Relaxed structures from a DFT study of CF3C(O)CC(CF)O adsorbed on Al/Cu-terminated θ-CuAl2(101)

They can include metastable forms and reference structures, such as a clean host or a free molecule. Learned potentials proposed many of the starting structures, and made any amorphous part.

A slab (Al64C5Cu32F4O2), relaxed in rev-vdW-DF2 with the first 40 atoms held:
107
Lattice="14.366 0 0 -5.9777 13.0633 0 0 0 22.5" pbc="T T F"
Al 4.841 0.175 6
Al 9.481 1.808 6
Al -0.245 3.441 6
Al 4.395 5.074 6
Al 9.035 6.707 6
Al -0.691 8.339 6
Al 3.949 9.972 6
Al 8.589 11.605 6
Cu 0.677 1.055 6.348
Cu 5.317 2.688 6.348
Cu 9.958 4.321 6.348
Cu 0.232 5.954 6.348
Cu 4.872 7.587 6.348
Cu 9.512 9.22 6.348
Cu -0.214 10.852 6.348
Cu 4.426 12.485 6.348
Al 12.49 0.901 6.696
Al 2.764 2.534 6.696
Al 7.404 4.167 6.696
Al -2.322 5.8 6.696
Al 2.318 7.433 6.696
Al 6.958 9.066 6.696
Al -2.768 10.699 6.696
Al 1.872 12.332 6.696
Al 7.045 1.556 7.896
Al 11.685 3.189 7.896
Al 1.959 4.822 7.896
Al 6.599 6.455 7.896
Al -3.127 8.088 7.896
Al 1.513 9.721 7.896
Al 6.153 11.353 7.896
Al -3.573 12.986 7.896
Cu 4.492 1.402 8.244
Cu 9.132 3.035 8.244
Cu -0.594 4.668 8.244
Cu 4.046 6.301 8.244
Cu 8.686 7.934 8.244
Cu -1.04 9.567 8.244
Cu 3.6 11.2 8.244
Cu 8.24 12.833 8.244
Al 10.026 0.651 8.582
Al 0.345 2.272 8.635
Al 4.947 3.931 8.58
Al 9.597 5.555 8.577
Al -0.155 7.166 8.615
Al 4.497 8.82 8.585
Al 9.104 10.437 8.573
Al -0.607 12.08 8.594
Al 7.389 4.131 9.73
Al 2.284 7.441 9.702
Al -2.802 10.601 9.686
Al 1.85 12.295 9.738
Al 12.455 0.843 9.771
Al 2.802 2.5 9.793
Al -2.347 5.731 9.766
Al 6.93 9.007 9.765
Cu -1.444 3.356 10.146
Cu 7.822 6.624 10.147
Cu 2.719 9.926 10.132
Cu 3.629 0.075 10.184
Cu 8.256 1.757 10.167
Cu 3.15 5.053 10.165
Cu -1.892 8.244 10.154
Cu 7.34 11.511 10.152
Al 5.674 1.589 10.55
Al 10.364 3.164 10.511
Al 5.267 6.456 10.511
Al 9.924 8.006 10.502
Al 0.13 9.787 10.529
Al 4.794 11.337 10.523
Al -4.957 12.893 10.496
Al 0.65 4.808 10.571
Al 4.837 3.969 11.596
Al 9.945 0.605 11.667
Al 0.203 2.227 11.665
Al 9.513 5.46 11.677
Al -0.162 7.135 11.678
Al 4.377 8.761 11.685
Al 8.988 10.281 11.657
Cu -3.292 11.623 11.885
Al -0.722 12.108 11.854
Cu 7.441 0.379 11.979
Cu 12.059 1.972 12.04
Cu 2.338 3.565 12.044
Cu 7.021 5.207 12.001
Cu -2.72 6.848 12.037
Cu 1.852 8.591 11.989
Cu 6.484 10.128 12.043
Al 2.59 1.111 12.291
Al 2.585 6.322 12.317
Al 1.834 11.063 12.346
Al 12.052 4.467 12.355
Al 6.957 7.74 12.365
Al -2.765 9.328 12.352
Al 6.471 12.638 12.362
Al 7.073 2.825 12.73
C 3.888 3.572 13.46
C 3.989 1.156 13.646
C 4.643 2.342 13.833
O 3.262 5.836 13.909
F -1.182 13.046 13.851
O 5.955 2.44 14.111
C 3.797 4.685 14.268
C 4.366 4.765 15.692
F 5.612 5.311 15.66
F 4.455 3.558 16.282
F 3.599 5.549 16.477

A slab (Al64C5Cu32F4O2), relaxed in rev-vdW-DF2 with the first 40 atoms held:
107
Lattice="14.366 0 0 -5.9777 13.0633 0 0 0 22.5" pbc="T T F"
Al 4.841 0.175 6
Al 9.481 1.808 6
Al -0.245 3.441 6
Al 4.395 5.074 6
Al 9.035 6.707 6
Al -0.691 8.339 6
Al 3.949 9.972 6
Al 8.589 11.605 6
Cu 0.677 1.055 6.348
Cu 5.317 2.688 6.348
Cu 9.958 4.321 6.348
Cu 0.232 5.954 6.348
Cu 4.872 7.587 6.348
Cu 9.512 9.22 6.348
Cu -0.214 10.852 6.348
Cu 4.426 12.485 6.348
Al 12.49 0.901 6.696
Al 2.764 2.534 6.696
Al 7.404 4.167 6.696
Al -2.322 5.8 6.696
Al 2.318 7.433 6.696
Al 6.958 9.066 6.696
Al -2.768 10.699 6.696
Al 1.872 12.332 6.696
Al 7.045 1.556 7.896
Al 11.685 3.189 7.896
Al 1.959 4.822 7.896
Al 6.599 6.455 7.896
Al -3.127 8.088 7.896
Al 1.513 9.721 7.896
Al 6.153 11.353 7.896
Al -3.573 12.986 7.896
Cu 4.492 1.402 8.244
Cu 9.132 3.035 8.244
Cu -0.594 4.668 8.244
Cu 4.046 6.301 8.244
Cu 8.686 7.934 8.244
Cu -1.04 9.567 8.244
Cu 3.6 11.2 8.244
Cu 8.24 12.833 8.244
Al 10.026 0.651 8.582
Al 0.345 2.272 8.635
Al 4.947 3.931 8.58
Al 9.597 5.555 8.577
Al -0.155 7.166 8.615
Al 4.497 8.82 8.585
Al 9.104 10.437 8.573
Al -0.607 12.08 8.594
Al 7.389 4.131 9.73
Al 2.285 7.441 9.702
Al -2.802 10.6 9.686
Al 1.85 12.295 9.738
Al 12.455 0.843 9.771
Al 2.802 2.5 9.792
Al -2.347 5.731 9.766
Al 6.93 9.007 9.765
Cu -1.444 3.356 10.146
Cu 7.822 6.624 10.147
Cu 2.719 9.926 10.132
Cu 3.629 0.075 10.184
Cu 8.256 1.757 10.167
Cu 3.15 5.052 10.165
Cu -1.892 8.244 10.154
Cu 7.34 11.512 10.152
Al 5.674 1.589 10.55
Al 10.364 3.164 10.511
Al 5.267 6.456 10.511
Al 9.924 8.006 10.502
Al 0.131 9.787 10.529
Al 4.794 11.337 10.523
Al -4.957 12.894 10.496
Al 0.65 4.807 10.57
Al 4.837 3.969 11.596
Al 9.945 0.605 11.667
Al 0.204 2.227 11.665
Al 9.513 5.46 11.677
Al -0.162 7.134 11.678
Al 4.377 8.76 11.685
Al 8.989 10.281 11.657
Cu -3.291 11.624 11.886
Al -0.722 12.108 11.853
Cu 7.441 0.379 11.979
Cu 12.059 1.972 12.04
Cu 2.338 3.565 12.044
Cu 7.021 5.208 12.001
Cu -2.72 6.848 12.036
Cu 1.851 8.592 11.989
Cu 6.484 10.128 12.043
Al 2.59 1.111 12.291
Al 2.584 6.322 12.317
Al 1.834 11.063 12.346
Al 12.052 4.467 12.355
Al 6.957 7.74 12.365
Al -2.765 9.328 12.352
Al 6.471 12.638 12.362
Al 7.073 2.825 12.73
C 3.888 3.573 13.461
C 3.99 1.156 13.646
C 4.643 2.342 13.833
O 3.26 5.836 13.909
F -1.182 13.047 13.852
O 5.956 2.441 14.111
C 3.795 4.685 14.268
C 4.363 4.767 15.693
F 5.604 5.324 15.663
F 4.462 3.56 16.282
F 3.588 5.543 16.479

A slab (Al64C5Cu32F4O2), relaxed in rev-vdW-DF2 with the first 40 atoms held:
107
Lattice="14.366 0 0 -5.9777 13.0633 0 0 0 22.5" pbc="T T F"
Al 4.841 0.175 6
Al 9.481 1.808 6
Al -0.245 3.441 6
Al 4.395 5.074 6
Al 9.035 6.707 6
Al -0.691 8.339 6
Al 3.949 9.972 6
Al 8.589 11.605 6
Cu 0.677 1.055 6.348
Cu 5.317 2.688 6.348
Cu 9.958 4.321 6.348
Cu 0.232 5.954 6.348
Cu 4.872 7.587 6.348
Cu 9.512 9.22 6.348
Cu -0.214 10.852 6.348
Cu 4.426 12.485 6.348
Al 12.49 0.901 6.696
Al 2.764 2.534 6.696
Al 7.404 4.167 6.696
Al -2.322 5.8 6.696
Al 2.318 7.433 6.696
Al 6.958 9.066 6.696
Al -2.768 10.699 6.696
Al 1.872 12.332 6.696
Al 7.045 1.556 7.896
Al 11.685 3.189 7.896
Al 1.959 4.822 7.896
Al 6.599 6.455 7.896
Al -3.127 8.088 7.896
Al 1.513 9.721 7.896
Al 6.153 11.353 7.896
Al -3.573 12.986 7.896
Cu 4.492 1.402 8.244
Cu 9.132 3.035 8.244
Cu -0.594 4.668 8.244
Cu 4.046 6.301 8.244
Cu 8.686 7.934 8.244
Cu -1.04 9.567 8.244
Cu 3.6 11.2 8.244
Cu 8.24 12.833 8.244
Al 9.93 0.657 8.56
Al 0.316 2.308 8.574
Al 4.944 3.904 8.624
Al 9.601 5.546 8.603
Al -0.136 7.188 8.584
Al 4.491 8.799 8.605
Al 9.099 10.457 8.598
Al -0.636 12.074 8.577
Al 12.451 0.819 9.503
Al 7.402 4.137 9.743
Al -2.325 5.776 9.745
Al 1.817 12.274 9.703
Al 2.731 2.495 9.754
Al 2.297 7.402 9.77
Al 6.924 9.036 9.776
Al -2.813 10.64 9.756
Cu 3.572 0.095 10.136
Cu 7.826 6.644 10.131
Cu 8.248 1.73 10.244
Cu -1.452 3.412 10.244
Cu 3.173 5.006 10.153
Cu -1.904 8.258 10.156
Cu 2.744 9.927 10.164
Cu 7.322 11.571 10.206
Al 5.628 1.553 10.516
Al 10.294 3.209 10.476
Al 5.266 6.453 10.482
Al 9.919 8.066 10.505
Al 0.193 9.664 10.506
Al 0.616 4.814 10.555
Al 4.746 11.468 10.636
Al -4.974 13.022 10.561
Cu 11.968 1.704 11.589
Al 4.423 8.754 11.64
Al 0.281 2.269 11.715
Al 4.865 3.901 11.71
Al 9.494 5.523 11.686
Al -0.229 7.121 11.713
Al 9.027 10.383 11.675
Al -0.781 11.929 11.653
Cu 7.214 0.251 11.918
Cu 2.365 3.637 12.049
Cu 6.954 5.283 11.981
Cu -2.746 6.887 12.042
Cu 1.896 8.525 12.043
Cu 6.513 10.106 12.045
Cu -3.263 11.783 12.026
Al 9.664 0.611 12.101
Al 2.817 1.24 12.331
Al 7.372 2.9 12.346
Al 12.009 4.513 12.448
Al 2.326 6.142 12.36
Al 6.971 7.746 12.362
Al -2.766 9.407 12.359
Al 1.857 11.02 12.365
Al 6.374 12.434 12.603
C 12.552 1.175 13.49
F -0.446 1.712 13.631
C 10.167 1.812 13.668
C 11.585 2.173 13.755
O 11.952 3.461 13.919
O 7.898 2.481 14.007
C 9.19 2.48 14.351
F 9.475 4.657 15.29
C 9.422 3.329 15.604
F 10.562 3.012 16.249
F 8.404 3.171 16.478

A slab (Al64C5Cu32F4O2), relaxed in rev-vdW-DF2 with the first 40 atoms held:
107
Lattice="14.366 0 0 -5.9777 13.0633 0 0 0 22.5" pbc="T T F"
Al 4.841 0.175 6
Al 9.481 1.808 6
Al -0.245 3.441 6
Al 4.395 5.074 6
Al 9.035 6.707 6
Al -0.691 8.339 6
Al 3.949 9.972 6
Al 8.589 11.605 6
Cu 0.677 1.055 6.348
Cu 5.317 2.688 6.348
Cu 9.958 4.321 6.348
Cu 0.232 5.954 6.348
Cu 4.872 7.587 6.348
Cu 9.512 9.22 6.348
Cu -0.214 10.852 6.348
Cu 4.426 12.485 6.348
Al 12.49 0.901 6.696
Al 2.764 2.534 6.696
Al 7.404 4.167 6.696
Al -2.322 5.8 6.696
Al 2.318 7.433 6.696
Al 6.958 9.066 6.696
Al -2.768 10.699 6.696
Al 1.872 12.332 6.696
Al 7.045 1.556 7.896
Al 11.685 3.189 7.896
Al 1.959 4.822 7.896
Al 6.599 6.455 7.896
Al -3.127 8.088 7.896
Al 1.513 9.721 7.896
Al 6.153 11.353 7.896
Al -3.573 12.986 7.896
Cu 4.492 1.402 8.244
Cu 9.132 3.035 8.244
Cu -0.594 4.668 8.244
Cu 4.046 6.301 8.244
Cu 8.686 7.934 8.244
Cu -1.04 9.567 8.244
Cu 3.6 11.2 8.244
Cu 8.24 12.833 8.244
Al 9.929 0.653 8.555
Al 0.312 2.309 8.558
Al 4.951 3.907 8.624
Al 9.606 5.543 8.6
Al -0.137 7.187 8.585
Al 4.495 8.797 8.604
Al 9.099 10.455 8.598
Al -0.628 12.072 8.579
Al 12.426 0.821 9.518
Al 7.412 4.137 9.736
Al 1.82 12.265 9.707
Al 2.731 2.491 9.754
Al -2.328 5.773 9.751
Al 2.3 7.403 9.768
Al 6.924 9.035 9.782
Al -2.808 10.633 9.762
Cu 3.587 0.089 10.141
Cu 3.18 5.008 10.145
Cu 7.835 6.64 10.128
Cu 8.255 1.728 10.232
Cu -1.472 3.419 10.233
Cu -1.901 8.253 10.162
Cu 2.753 9.925 10.165
Cu 7.319 11.568 10.209
Al 5.637 1.547 10.517
Al 10.353 3.124 10.495
Al 0.624 4.854 10.526
Al 5.273 6.456 10.477
Al 9.925 8.053 10.513
Al 0.2 9.659 10.506
Al -4.943 12.949 10.544
Al 4.769 11.464 10.631
Al 0.36 2.279 11.506
Al 4.432 8.754 11.643
Cu 12.207 1.663 11.689
Al 4.866 3.905 11.701
Al 9.51 5.475 11.656
Al -0.228 7.125 11.729
Al 9.022 10.372 11.689
Al -0.771 11.923 11.656
Cu 7.234 0.241 11.917
Al 9.716 0.631 12.015
Cu 2.38 3.642 12.041
Cu 6.962 5.286 11.974
Cu 1.904 8.519 12.044
Cu -3.249 11.767 12.037
Cu -2.739 6.861 12.05
Cu 6.52 10.103 12.054
Al 7.355 2.905 12.314
Al 2.778 1.225 12.351
Al 2.338 6.141 12.358
Al 6.985 7.744 12.361
Al -2.766 9.386 12.365
Al 1.851 11.005 12.371
Al 12.009 4.481 12.488
Al 6.217 12.353 12.781
C 10.144 1.805 13.612
C 12.511 1.079 13.663
C 11.563 2.128 13.779
O 7.851 2.394 13.949
O 11.951 3.414 13.946
F -0.56 1.414 14.058
C 9.147 2.429 14.3
F 9.405 4.601 15.26
C 9.35 3.268 15.563
F 10.48 2.951 16.226
F 8.319 3.101 16.418
